Zr$_{2}$HfMg (#25) by SCAN (remark: doubtful) -> average Fermi velocity 2.023 10⁵ m/s
HfGeO$_{4}$ (hafnium germanate) (#65) by PET-OMat-S (machine-learned potential) -> frequency of the lowest Γ-point optical mode (negative values denote imaginary frequencies) 113.2 cm⁻¹
Sn$_{3}$Si$_{3}$C$_{4}$Ge$_{2}$ (#156) by r2SCAN+rVV10 -> formation energy from the elements 0.48 eV/atom
CuPt-ordered GaP$_{0.5}$As$_{0.5}$ by GFN1-xTB (tight binding) (remark: without LO-TO splitting) -> highest-frequency Γ mode without LO–TO splitting 304 cm⁻¹
Cd$_{5}$PbS$_{2}$Se$_{4}$ (#8), ε_[010] = +1.5%, uniaxial by LDA (remark: doubtful) -> directional harmonic mean hole mass ⟨1/m$_{h}$*⟩⁻¹ 0.856 m_e
BiRbNa$_{2}$I$_{6}$ (#225) by SevenNet-0 (machine-learned potential) -> G$_{VRH}$ 6.99 GPa, Young's modulus E in the Hill approximation 18.87 GPa, C$_{11}$ 41.61 GPa, C$_{12}$ 10.61 GPa, C$_{44}$ 3.83 GPa, Poisson's ratio (Hill) 0.350
FeCoNa$_{2}$O$_{4}$ (#164) by SevenNet-0 (machine-learned potential) (remark: without LO-TO splitting) -> highest-frequency Γ mode without LO–TO splitting 511 cm⁻¹
In$_{3}$As$_{2}$Sb (#156) by PBE+D3(BJ) -> formation energy from the elements -0.12 eV/atom
Mo3CrN4 (P2/m), +3% biaxial strain in the (001) plane by PET-OMat-S (machine-learned potential) -> strain-induced change in total energy 25.55 meV/atom, direction-averaged in-plane stress σ$_{ip}$ (positive for tension) 13.27 GPa
VHfO$_{4}$ (#113), -1% isotropic strain within the (001) plane by PBEsol -> net magnetic moment μ 0.17 μB per atom
MoGe$_{2}$ (molybdenum digermanide) (#62), ε_[001] = +1%, uniaxial by SevenNet-0 (machine-learned potential) -> strain-induced change in total energy 0.759 meV/atom, axial stress under uniaxial loading (tensile positive) 1.494 GPa
Sb2CO5 (Imm2), at 4.5 GPa by PBE+D3(BJ) -> longest C–neighbour distance in the first coordination sphere 1.282 Å, relative volume variation -4.706 %
vacancy-ordered double perovskite cesium hexaiodohafnate, +1% isotropic strain within the (110) plane by PBE0@PBE -> calculated minimum direct band gap 3.960 eV
LuGaO$_{3}$ (#146) by optB88-vdW -> V/N 12.2 Å3/atom
Ti$_{2}$W$_{2}$SeTe$_{7}$ (#156) by rev-vdW-DF2 -> formation energy from the elements -0.35 eV/atom
Bi$_{2}$PbTe$_{4}$ (#119) by PET-OMAD-S (machine-learned potential) -> V/N 35.1 Å3/atom
HfSn$_{3}$O$_{8}$ (#47) by PBEsol -> V/N 12.3 Å3/atom
NiCu2Al (P2/m), +3.6% biaxial strain in the (010) plane, other dimensions held by LDA -> D(E) averaged from about 0.2 eV below to about 0.2 eV above E$_{F}$ 0.443 states/eV per atom, average Fermi velocity 5.365 10⁵ m/s, strain-induced change in total energy 33.74 meV/atom, direction-averaged in-plane stress σ$_{ip}$ (positive for tension) 12.12 GPa
YSc2InN4 (Pmm2), -1% biaxial strain in the (001) plane by PBEsol -> calculated minimum direct band gap 0.581 eV
PdWSi (#62), +2% isotropic strain within the (001) plane by PBE -> D(E) averaged from about 0.4 eV below to about 0.4 eV above E$_{F}$ 0.505 states/eV per atom, strain-induced change in total energy 9.261 meV/atom, direction-averaged in-plane stress σ$_{ip}$ (positive for tension) 4.916 GPa
W3C (Pnma) by PBEsol -> V/N 12.9 Å3/atom
Ge$_{2}$SnMgO$_{4}$ (#99) by GLLB-SC -> calculated bandgap energy 2.81 eV
AlPO$_{4}$ (aluminium orthophosphate) (#82) by PBEsol -> calculated minimum direct band gap 5.741 eV
MnZnTe$_{2}$ (#47) by PBEsol -> D(E) averaged from about 0.4 eV below to about 0.4 eV above E$_{F}$ 0.307 states/eV per atom, maximum spin magnetic moment on a single atom 3.811 μ_B